DFT results

We ran DFT-r2SCAN on an O atom (neighbours Ga at 1.95 Å (which has 3 O), Ga at 1.96 Å (4 O), In at 2.20 Å (5 O), Zn at 2.20 Å (5 O); 2.54 Å from the defect) at an O vacancy (charge +1; the missing O was bonded to 1 In, 2 Ga and 1 Zn; nearest metals Ga at 1.7 Å, Zn at 2.0 Å, Ga at 2.3 Å, In at 2.4 Å and Ga at 3.5 Å) in amorphous mixed oxide of indium, gallium and zinc in the atomic proportions 1:4:1 (remark: not checked against measurements; a learned potential made the glass; this form is never the stable one in HSE06) and found that its ¹⁷O a_iso is -55.0 MHz, its oxygen-17 principal hyperfine parameter A of smallest magnitude is -43.5 MHz, its intermediate-magnitude principal value of the ¹⁷O hyperfine tensor is -43.6 MHz and its largest-magnitude principal value of the ¹⁷O hyperfine tensor is -77.8 MHz.
When an O atom (neighbours Ga at 1.89 Å (which has 4 O), Zn at 2.06 Å (4 O), In at 2.13 Å (6 O), Zn at 2.28 Å (5 O); 2.31 Å from the defect) at interstitial H (charge 0; as H on metal; nearest metals Zn at 1.7 Å, Ga at 2.3 Å, Ga at 2.6 Å, Ga at 2.9 Å and Ga at 3.0 Å) in amorphous In-Ga-Zn oxide (In:Ga:Zn = 1:2:1) is calculated with HSE06 on r²SCAN geometries (remark: a learned potential made the glass; this form is never the stable one in HSE06), the ¹⁷O a_iso is -55.9 MHz, the oxygen-17 principal hyperfine parameter A of smallest magnitude is -38.2 MHz, the intermediate-magnitude principal value of the ¹⁷O hyperfine tensor is -38.5 MHz and the largest-magnitude principal value of the ¹⁷O hyperfine tensor is -91.0 MHz.
We ran LAK on r²SCAN geometries on an O atom (neighbours Zn at 1.92 Å (which has 4 O), In at 2.03 Å (4 O), In at 2.09 Å (6 O); 3.18 Å from the defect) at an O vacancy (charge +1; the missing O was bonded to 1 In and 2 Zn; nearest metals Zn at 1.6 Å, In at 2.0 Å, Zn at 2.5 Å, Zn at 3.3 Å and Zn at 3.4 Å) in amorphous mixed oxide of indium, gallium and zinc in the atomic proportions 2:1:3 (remark: not checked against measurements; a learned potential made the glass; the structure isn't a minimum in HSE06; it may ionize in a larger cell; this form is never the stable one in HSE06) and found that its ¹⁷O a_iso is -54.1 MHz, its oxygen-17 principal hyperfine parameter A of smallest magnitude is -40.9 MHz, its intermediate-magnitude principal value of the ¹⁷O hyperfine tensor is -41.0 MHz and its largest-magnitude principal value of the ¹⁷O hyperfine tensor is -80.4 MHz.
When an O atom (neighbours Ga at 1.81 Å (which has 4 O), Ga at 1.89 Å (4 O), In at 2.18 Å (6 O); 2.69 Å from the defect) at an O vacancy (charge +1; the missing O was bonded to 2 Ga and 1 Zn; nearest metals Ga at 1.8 Å, Ga at 1.8 Å, Zn at 2.2 Å, Ga at 3.2 Å and In at 3.4 Å) in amorphous InGaZnO4 of low density (5.24 g/cm³) is calculated with DFT-r2SCAN (remark: not checked against measurements; a learned potential made the glass; this form is never the stable one in HSE06), the ¹⁷O a_iso is -51.7 MHz, the oxygen-17 principal hyperfine parameter A of smallest magnitude is -39.9 MHz, the intermediate-magnitude principal value of the ¹⁷O hyperfine tensor is -40.0 MHz and the largest-magnitude principal value of the ¹⁷O hyperfine tensor is -75.1 MHz.
When an O atom (neighbours Ga at 1.83 Å (which has 3 O), In at 2.22 Å (5 O), In at 2.37 Å (6 O), In at 2.46 Å (6 O); 3.32 Å from the defect) at an O vacancy (charge +1; the missing O was bonded to 1 In and 2 Ga; nearest metals Ga at 1.7 Å, Ga at 1.9 Å, In at 2.6 Å, Ga at 3.1 Å and Zn at 3.4 Å) in amorphous mixed oxide of indium, gallium and zinc in the atomic proportions 2:1:2 is calculated with HSE06 on r²SCAN geometries (remark: not checked against measurements; a learned potential made the glass; this form is never the stable one in HSE06), the ¹⁷O a_iso is -39.4 MHz, the oxygen-17 principal hyperfine parameter A of smallest magnitude is -27.0 MHz, the intermediate-magnitude principal value of the ¹⁷O hyperfine tensor is -27.1 MHz and the largest-magnitude principal value of the ¹⁷O hyperfine tensor is -64.0 MHz.
We ran DFT-r2SCAN on an O atom (neighbours Zn at 2.05 Å (which has 4 O), Zn at 2.08 Å (4 O), In at 2.17 Å (3 O), In at 2.22 Å (6 O); 3.12 Å from the defect) at an O vacancy (charge +1; the missing O was bonded to 2 In and 1 Ga; nearest metals In at 1.5 Å, Ga at 2.6 Å, In at 2.7 Å, Zn at 3.2 Å and In at 4.7 Å) in amorphous mixed oxide of indium, gallium and zinc in the atomic proportions 4:1:1 (remark: not checked against measurements; a learned potential made the glass; this form is never the stable one in HSE06) and found that its ¹⁷O a_iso is -47.8 MHz, its oxygen-17 principal hyperfine parameter A of smallest magnitude is -35.9 MHz, its intermediate-magnitude principal value of the ¹⁷O hyperfine tensor is -36.4 MHz and its largest-magnitude principal value of the ¹⁷O hyperfine tensor is -71.2 MHz.
When an O atom (neighbours Ga at 1.87 Å (which has 4 O), Ga at 1.95 Å (5 O), In at 2.25 Å (5 O); H at 2.21 Å; 2.21 Å from the defect) at interstitial H (charge 0; as H on metal; nearest metals Zn at 1.9 Å, In at 2.2 Å, Ga at 2.2 Å, Ga at 3.1 Å and Ga at 3.3 Å) in amorphous In-Ga-Zn oxide (In:Ga:Zn = 1:3:2) is calculated with DFT-r2SCAN (remark: a learned potential made the glass; the structure isn't a minimum in HSE06; this form is never the stable one in HSE06), the ¹⁷O a_iso is -42.7 MHz, the oxygen-17 principal hyperfine parameter A of smallest magnitude is -19.6 MHz, the intermediate-magnitude principal value of the ¹⁷O hyperfine tensor is -19.9 MHz and the largest-magnitude principal value of the ¹⁷O hyperfine tensor is -88.6 MHz.
When an O atom (neighbours Ga at 1.85 Å (which has 3 O), Ga at 1.88 Å (4 O), Zn at 2.01 Å (4 O); 2.07 Å from the defect) at an O vacancy (charge +1; the missing O was bonded to 1 Ga and 3 Zn; nearest metals Ga at 1.6 Å, Zn at 2.3 Å, Zn at 2.4 Å, Zn at 2.5 Å and Ga at 3.5 Å) in non-crystalline Ga-Zn oxide of metal composition Ga:Zn = 1:2 is calculated with LAK on r²SCAN geometries (remark: not checked against measurements; a learned potential made the glass; this form is never the stable one in HSE06), the ¹⁷O a_iso is -27.5 MHz, the oxygen-17 principal hyperfine parameter A of smallest magnitude is -18.3 MHz, the intermediate-magnitude principal value of the ¹⁷O hyperfine tensor is -18.5 MHz and the largest-magnitude principal value of the ¹⁷O hyperfine tensor is -45.7 MHz.
When an O atom (neighbours Ga at 1.88 Å (which has 4 O), Ga at 1.89 Å (3 O), Ga at 1.92 Å (4 O); 2.89 Å from the defect) at an O vacancy (charge +1; the missing O was bonded to 3 Ga; nearest metals Ga at 1.8 Å, Ga at 1.8 Å, Ga at 1.9 Å, Ga at 3.4 Å and Ga at 3.5 Å) in amorphous form of Ga2O3 is calculated with HSE06 on r²SCAN geometries (remark: not checked against measurements; a learned potential made the glass; this form is never the stable one in HSE06), the ¹⁷O a_iso is -59.7 MHz, the oxygen-17 principal hyperfine parameter A of smallest magnitude is -47.5 MHz, the intermediate-magnitude principal value of the ¹⁷O hyperfine tensor is -47.6 MHz and the largest-magnitude principal value of the ¹⁷O hyperfine tensor is -84.1 MHz.
When an O atom (neighbours Ga at 1.92 Å (which has 3 O), Zn at 1.95 Å (4 O), Zn at 2.09 Å (4 O), Zn at 2.11 Å (4 O); 2.79 Å from the defect) at an O vacancy (charge +1; the missing O was bonded to 1 In, 2 Ga and 1 Zn; nearest metals Ga at 1.7 Å, Zn at 2.2 Å, In at 2.6 Å, Ga at 2.8 Å and Ga at 3.1 Å) in amorphous mixed oxide of indium, gallium and zinc in the atomic proportions 1:3:6 is calculated with LAK on r²SCAN geometries (remark: not checked against measurements; a learned potential made the glass; this form is never the stable one in HSE06), the ¹⁷O a_iso is -92.0 MHz, the oxygen-17 principal hyperfine parameter A of smallest magnitude is -80.0 MHz, the intermediate-magnitude principal value of the ¹⁷O hyperfine tensor is -80.0 MHz and the largest-magnitude principal value of the ¹⁷O hyperfine tensor is -114 MHz.
We ran LAK on r²SCAN geometries on an O atom (neighbours Ga at 1.89 Å (which has 5 O), Ga at 1.89 Å (4 O), Ga at 1.92 Å (3 O); 2.62 Å from the defect) at an O vacancy holding one H (charge 0; as H on metal; the missing O was bonded to 3 Ga; nearest metals Ga at 1.3 Å, Ga at 1.7 Å, Ga at 2.8 Å, Ga at 3.3 Å and Ga at 3.5 Å) in non-crystalline Ga-Zn oxide of metal composition Ga:Zn = 5:1 (remark: not checked against measurements; a learned potential made the glass; this form is never the stable one in HSE06) and found that its ¹⁷O a_iso is -48.6 MHz, its oxygen-17 principal hyperfine parameter A of smallest magnitude is -39.1 MHz, its intermediate-magnitude principal value of the ¹⁷O hyperfine tensor is -39.3 MHz and its largest-magnitude principal value of the ¹⁷O hyperfine tensor is -67.5 MHz.
We ran HSE06 on r²SCAN geometries on an O atom (neighbours Ga at 1.85 Å (which has 4 O), Ga at 1.86 Å (3 O), In at 2.14 Å (5 O); 3.01 Å from the defect) at an O vacancy (charge +1; the missing O was bonded to 1 In and 2 Ga; nearest metals Ga at 2.1 Å, Ga at 2.5 Å, In at 2.6 Å, In at 3.3 Å and Ga at 3.3 Å) in non-crystalline In-Ga oxide of metal composition In:Ga = 2:1 (remark: not checked against measurements; a learned potential made the glass; it may ionize in a larger cell; this form is never the stable one in HSE06) and found that its ¹⁷O a_iso is -78.2 MHz, its oxygen-17 principal hyperfine parameter A of smallest magnitude is -71.8 MHz, its intermediate-magnitude principal value of the ¹⁷O hyperfine tensor is -72.4 MHz and its largest-magnitude principal value of the ¹⁷O hyperfine tensor is -90.3 MHz.